With r²SCAN+rVV10, we obtain for a Ti$_{5}$NbC$_{3}$(0 0 1) slab in #12 a vacuum work function of 4.46 eV.
Calculations on the (111) surface of RuGe2 in C2/m with r2SCAN yield a vacuum work function of 4.69 eV.
With r²SCAN+rVV10, we obtain for a Ca$_{7}$Tl$_{2}$AlO$_{2}$(0 1 0) slab in #65 a vacuum work function of 3.18 eV.
Calculations on a Hf$_{2}$Pt$_{3}$(1 1 2) slab in #139 with r2SCAN yield a vacuum work function of 4.12 eV.
Calculations on an Ir$_{2}$InB$_{2}$(1 0 1) slab in #139 with r2SCAN yield a vacuum work function of 4.74 eV.
Calculations on a Ni$_{5}$B$_{3}$(1 0 2) slab in #140 (without spin polarization) with r2SCAN yield a vacuum work function of 5.11 eV.
Calculations on the (321) surface of A15 Mo3Pt in Pm-3n with r2SCAN yield a vacuum work function of 4.27 eV.
With r2SCAN, we obtain for a Sc$_{3}$Sb$_{2}$Se(1 0 3) slab in #71 a vacuum work function of 3.65 eV.
With r2SCAN, we obtain for the (041) surface of YAgIn2 in Cmcm a vacuum work function of 3.92 eV.
With r2SCAN, we obtain for a CrB-type scandium monosilicide(1 0 1) slab a vacuum work function of 4.06 eV.
Calculations on a Nb$_{3}$NiSi$_{3}$(0 0 1) slab in #12 (without spin polarization) with r2SCAN yield a vacuum work function of 4.32 eV.
With r²SCAN+rVV10, we obtain for a CaRhAs$_{2}$(3 0 1) slab in #62 a vacuum work function of 4.31 eV.
Calculations on a Sr$_{2}$La$_{2}$Cr$_{3}$MoO$_{12}$(1 1 $\bar{3}$) slab in #12 with r2SCAN yield a vacuum work function of 4.01 eV.
Calculations on the orthorhombic NdRu2B2(101) surface in Fddd, orthorhombic with r2SCAN yield a vacuum work function of 3.66 eV.
With r2SCAN, we obtain for a B2 HfRh(1 1 0) slab a vacuum work function of 4.02 eV.
Calculations on a Hg$_{5}$Pb(1 3 0) slab in #59 with r²SCAN+rVV10 yield a vacuum work function of 4.12 eV.
With r²SCAN+rVV10, we obtain for a Ba$_{5}$YO$_{6}$(0 0 1) slab in #12 a vacuum work function of 2.72 eV.
With r2SCAN, we obtain for a Sm$_{2}$Pd$_{2}$In(2 0 1) slab in #127 a vacuum work function of 3.43 eV.
With r2SCAN, we obtain for a Ba$_{3}$Nb$_{2}$S$_{7}$(1 0 1) slab in #139 a vacuum work function of 4.14 eV.
Calculations on a BaLaBi(0 0 1) slab in #139 with r²SCAN+rVV10 yield a vacuum work function of 1.97 eV.
With r2SCAN, we obtain for a ZrPdSb(0 1 3) slab in #62 a vacuum work function of 3.99 eV.
With PBEsol, we obtain for a Sr$_{7}$In$_{3}$N$_{2}$(1 0 0) slab in #65 a vacuum work function of 2.75 eV.
With r2SCAN, we obtain for an Au$_{4}$Pb$_{3}$(1 1 3) slab in #63 a vacuum work function of 3.83 eV.
Calculations on the (210) surface of B2 ScAl in Pm-3m with r2SCAN yield a vacuum work function of 3.68 eV.